DFT results

polar orthorhombic (Pca21) HfO2, (011) film at -2% biaxial strain, uniform polarization reversal through the tetragonal structure
functional: r2SCAN+rVV10
remark: not checked against measurements
ferroelectric switching barrier: 76.6 meV per formula unit
½ΔP on switching, c-axis component: 58.1 μC/cm2
out-of-plane spontaneous polarization: 41.8 μC/cm2

wurtzite AlN doped with 16.7% La on the cation sites, with the dopants aligned in continuous columns along the c axis, stress-free Al40La8N48 supercell, coherent polarization reversal via the layered hexagonal structure
functional: LDA
remark: not checked against measurements
ferroelectric switching barrier: 295.0 meV per formula unit
ΔE(reversed − initial), same dopant site occupancy: -0.2 meV per formula unit
½ΔP on switching, c-axis component: 122.1 μC/cm2

wurtzite Al0.67Sc0.33N with Lu on 2.08% of the cation sites, stress-free, one quasi-random Al31Sc16LuN48 cell, lowest unconstrained path found for polarization reversal in 48 formula units
functional: GGA-PBEsol
remark: not checked against measurements
ferroelectric switching barrier: 59.3 meV per formula unit

wurtzite GaN with Mg on 16.7% of the cation sites and Si on 16.7% of the cation sites, stress-free, one quasi-random Ga32Mg8Si8N48 cell, uniform polarization reversal through the layered hexagonal structure
functional: HSE06 on r2SCAN+rVV10 geometries
remark: not checked against measurements
ferroelectric switching barrier: 428.5 meV per formula unit

polar orthorhombic (Pca21) Hf0.5Zr0.5O2 with Mg on 3.12% of the cation sites and compensating vacancies on 1.56% of the O sites, (111) film at +3% biaxial strain, one quasi-random Zr16Hf15MgO63 cell, lowest unconstrained path found for polarization reversal in 32 formula units
functional: GGA-PBEsol
remark: not checked against measurements
ferroelectric switching barrier: 22.5 meV per formula unit

Pca2₁ ZrO2 with 6.25% Er on cation sites, compensated by vacancies on 1.56% of O sites, stress-free, single Zr30Er2O63 special quasirandom structure, collective polarization reversal through the nonpolar tetragonal intermediate
functional: LDA
remark: not checked against measurements
ferroelectric switching barrier: 25.9 meV per formula unit
ΔE(reversed − initial), same dopant site occupancy: 11.1 meV per formula unit
½ΔP on switching, c-axis component: 50.6 μC/cm2

HfO2:Si (Pca2₁, Si on 6.25% of cation sites), (001) epitaxial film, -2% biaxial strain, alloy modeled by one Hf30Si2O64 SQS, polarization reversal of 32 formula units along the lowest path found without constraints
functional: r2SCAN+rVV10
remark: not checked against measurements; the saddle is unconfirmed
ferroelectric switching barrier: 15.8 meV per formula unit

polar orthorhombic (Pca21) ZrO2 with Y on 6.25% of the cation sites and compensating vacancies on 1.56% of the O sites, (111) film at 0% biaxial strain, one quasi-random Zr30Y2O63 cell, uniform polarization reversal with oxygen crossing the cation planes, through Pbcm
functional: HSE06 on r2SCAN+rVV10 geometries
remark: not checked against measurements
ferroelectric switching barrier: 164.9 meV per formula unit

Gd/F co-substituted polar orthorhombic Hf0.5Zr0.5O2, Gd at 6.25% of the cation sublattice and F at 3.12% of the anion sublattice, stress-free, single Hf15Zr15Gd2O62F2 special quasirandom structure, lowest-barrier path found without constraints for polarization reversal in 32 formula units
functional: HSE06 on r2SCAN+rVV10 geometries
remark: not checked against measurements
ferroelectric switching barrier: 57.4 meV per formula unit

wurtzite Al0.75Sc0.25N with Y on 2.08% of the cation sites, stress-free, one quasi-random Al35Sc12YN48 cell, uniform polarization reversal through the layered hexagonal structure
functional: r²SCAN
remark: not checked against measurements
ferroelectric switching barrier: 132.0 meV per formula unit
ΔE(reversed − initial), same dopant site occupancy: 8.3 meV per formula unit

polar orthorhombic (Pca21) ZrO2 with Gd on 6.25% of the cation sites and compensating vacancies on 1.56% of the O sites, (111) film at -1% biaxial strain, one quasi-random Zr30Gd2O63 cell, uniform polarization reversal through the tetragonal structure
functional: LDA
remark: not checked against measurements
ferroelectric switching barrier: 30.0 meV per formula unit
ΔE(reversed − initial), same dopant site occupancy: 18.3 meV per formula unit
½ΔP on switching, c-axis component: 46.7 μC/cm2

Pca2₁ Hf0.5Zr0.5O2 with 3.12% Mn on cation sites, compensated by vacancies on 1.56% of O sites, stress-free, single Zr16Hf15MnO63 special quasirandom structure, collective polarization reversal through the nonpolar tetragonal intermediate
functional: GGA-PBEsol
remark: not checked against measurements
ferroelectric switching barrier: 48.2 meV per formula unit
ΔE(reversed − initial), same dopant site occupancy: 10.7 meV per formula unit
½ΔP on switching, c-axis component: 50.4 μC/cm2